According to MS-B86bl, monoclinic ordered In$_{0.125}$Ga$_{0.875}$As$_{0.125}$P$_{0.875}$ (Pm, no. 6) (well-separated dopants) (remark: doubtful: it includes the strain energy of another functional's geometry) has a defect–defect interaction energy (negative if attractive) of 0.085 eV.
According to rMS-RPBEl, Ti7FeIn4N4 (C2/m) (close pair) (remark: doubtful: it includes the strain energy of another functional's geometry) has a defect–defect interaction energy (negative if attractive) of 0.179 eV.
At the PBEsol level, monoclinic Al$_4$IIn$_4$S$_7$ (Cm, no. 8) (well-separated dopants) (remark: doubtful) shows a defect–defect interaction energy (negative if attractive) of 0.492 eV.
At the r²SCAN level, monoclinic Cd$_4$S$_6$SeZn$_3$ (C2, no. 5) (well-separated dopants) shows a defect–defect interaction energy (negative if attractive) of -0.017 eV.
According to LDA, triclinic BrCa$_5$Cl$_9$H$_5$ (P1, no. 1) (dopants on nearby sites) (remark: doubtful: it includes the strain energy of another functional's geometry) has a defect–defect interaction energy (negative if attractive) of 0.012 eV.
At the HISS level, Ru10CuRh5Pt4 (Cm) (middle pair) (remark: doubtful: it includes the strain energy of another functional's geometry) shows a defect–defect interaction energy (negative if attractive) of -0.003 eV.
According to PBEsol+U, triclinic Zn$_6$AgTi$_7$O$_{21}$ (zinc silver titanium oxide) (P1, no. 1) (intermediate defect pair) (remark: doubtful: it includes the strain energy of another functional's geometry) has a defect–defect interaction energy (negative if attractive) of -0.191 eV.
At the HSE06 level, monoclinic intermetallic Nb$_7$ReRh$_8$ (C2/m, no. 12) (well-separated dopants) (remark: doubtful: it includes the strain energy of another functional's geometry) shows a defect–defect interaction energy (negative if attractive) of 0.555 eV.
At the PBEsol level, monoclinic intermetallic TaIr$_8$Al$_{27}$ (Cm, no. 8) (dopants on nearby sites) (remark: doubtful) shows a defect–defect interaction energy (negative if attractive) of -0.305 eV.
According to MACE-MPA-0 (machine-learned potential), orthorhombic Ca$_4$O$_{13}$STa$_4$ (Pmm2, no. 25) (intermediate defect pair) has a defect–defect interaction energy (negative if attractive) of -1.952 eV.
At the PET-OMat-S (machine-learned potential) level, Zr10Mo10B2C13 (P1) (middle pair) (remark: doubtful: the cells may differ in a second way, such as a distortion that only some of them made, so their differences needn't come from the stated change) shows a defect–defect interaction energy (negative if attractive) of 0.345 eV.
According to PBEsol, monoclinic Au$_2$Sb$_5$Se$_6$Si (Cm, no. 8) (well-separated dopants) (remark: doubtful: the reference from which the result counts may be unsound) has a defect–defect interaction energy (negative if attractive) of 0.202 eV.
At the r²SCAN+SOC level, orthorhombic intermetallic Nb$_2$PtRh$_5$ (Fmm2, no. 42) (dopants on nearby sites) shows a defect–defect interaction energy (negative if attractive) of 0.106 eV.
At the PBEsol level, monoclinic Al$_7$As$_8$Cd$_2$GeS$_2$ (Pm, no. 6) (dopants on nearby sites) (remark: doubtful: a label or description may not fit the structure that was computed) shows a defect–defect interaction energy (negative if attractive) of -0.154 eV.
According to PET-OMAD-S (machine-learned potential), monoclinic ordered Ag$_2$CuAl$_{3.5}$In$_{0.5}$ (Pm, no. 6) (dopants on nearby sites) has a defect–defect interaction energy (negative if attractive) of -0.028 eV.
At the PBEsol level, Na10Pd5S9O (P1) (middle pair) shows a defect–defect interaction energy (negative if attractive) of -0.069 eV.
At the HISS level, trigonal Ga$_3$Al$_{19}$In$_2$Sb$_{24}$ (gallium aluminum indium antimonide) (P31m, no. 157) (intermediate defect pair) (remark: doubtful: it includes the strain energy of another functional's geometry) shows a defect–defect interaction energy (negative if attractive) of -0.030 eV.
At the r²SCAN level, triclinic ordered KCu$_2$NbTe$_{0.5}$Se$_{3.5}$ (P1, no. 1) (intermediate defect pair) shows a defect–defect interaction energy (negative if attractive) of -0.035 eV.
At the SevenNet-0 (machine-learned potential) level, triclinic Mg$_7$N$_{12}$P$_4$Re (P1, no. 1) (intermediate defect pair) shows a defect–defect interaction energy (negative if attractive) of -1.808 eV.
According to r²SCAN, triclinic BaSr$_5$TiO$_8$ (barium strontium titanium oxide) (P1, no. 1) (dopants on nearby sites) has a defect–defect interaction energy (negative if attractive) of -0.117 eV.
According to TM, monoclinic Br$_{13}$Cu$_3$Li$_{12}$Se$_2$ (Cm, no. 8) (well-separated dopants) (remark: doubtful: it includes the strain energy of another functional's geometry) has a defect–defect interaction energy (negative if attractive) of 1.994 eV.
At the r²SCAN-L level, trigonal intermetallic Pt$_{12}$HfIn$_7$ (P3m1, no. 156) (intermediate defect pair) (remark: doubtful: it includes the strain energy of another functional's geometry) shows a defect–defect interaction energy (negative if attractive) of -0.563 eV.
At the HSE06 level, monoclinic AsLuP$_3$Te$_4$Y$_7$ (Cm, no. 8) (dopants on nearby sites) (remark: doubtful: it includes the strain energy of another functional's geometry) shows a defect–defect interaction energy (negative if attractive) of 0.007 eV.
At the r²SCAN level, InSn5O3F3Br3 (P1) (middle pair) (remark: doubtful: it includes the strain energy of another functional's geometry) shows a defect–defect interaction energy (negative if attractive) of -0.624 eV.
According to HSE06, La3Rh18Ga2Si10 (C2) (far pair) (remark: doubtful: it includes the strain energy of another functional's geometry) has a defect–defect interaction energy (negative if attractive) of 0.061 eV.
At the PET-OMAD-S (machine-learned potential) level, triclinic intermetallic Sc$_3$Ir$_6$Al$_2$Ga$_{19}$ (P1, no. 1) (intermediate defect pair) (remark: doubtful: the cells may differ in a second way, such as a distortion that only some of them made, so their differences needn't come from the stated change) shows a defect–defect interaction energy (negative if attractive) of -0.293 eV.
At the LDA level, triclinic In$_2$K$_4$O$_7$PSc$_2$ (P1, no. 1) (intermediate defect pair) (remark: doubtful: it includes the strain energy of another functional's geometry) shows a defect–defect interaction energy (negative if attractive) of -2.940 eV.
According to LDA, hexagonal Ga$_3$In$_9$SbSe$_{11}$ (P$\bar{6}$2m, no. 189) (intermediate defect pair) (remark: doubtful: it includes the strain energy of another functional's geometry) has a defect–defect interaction energy (negative if attractive) of -0.094 eV.
At the r²SCAN+SOC level, Ag9AuSn4 (P-1) (close pair) (remark: doubtful: it includes the strain energy of another functional's geometry) shows a defect–defect interaction energy (negative if attractive) of 0.047 eV.
According to B1WC, Cd9Se3Te5S (P31m) (middle pair) (remark: doubtful: it includes the strain energy of another functional's geometry) has a defect–defect interaction energy (negative if attractive) of -0.066 eV.
At the EAM (force field) level, monoclinic intermetallic Ti$_4$Ag$_2$Al$_9$Fe (Cm, no. 8) (well-separated dopants) shows a defect–defect interaction energy (negative if attractive) of 0.136 eV.
At the HSEsol level, K3Ag3Os3I2Cl16 (P1) (middle pair) (remark: doubtful: it includes the strain energy of another functional's geometry) shows a defect–defect interaction energy (negative if attractive) of -0.088 eV.